Li4PdZrO6 [C2, monoclinic] by r2SCAN meta-GGA → volume 9.6 Å^3/atom
Ni5Pd [Pmmn, orthorhombic] by r2SCAN meta-GGA → volume 11.3 Å^3/atom